Simulation summary

| crystal | case | method | remark | core-level Mg 2p3/2 binding energy (from the vacuum level of the adsorbate-free surface, calibrated to one measured line) [eV] |
|---|---|---|---|---|
| hydroxylated MgO(111), with 13.1 bridging OH per nm² | surface Mg atom (bonded to 5 O; 1.1 Å below the adsorbate-free surface's top heavy atom; one of 2 alike) beside intact adsorbed SiCl4, coverage 1.09 per nm² | PBEsol ΔSCF on r2SCAN+rVV10 geometries | its lab check passed, but had no case like this; its calibration, in a metal, may not carry over; a bond of the surface opens | 51.65 |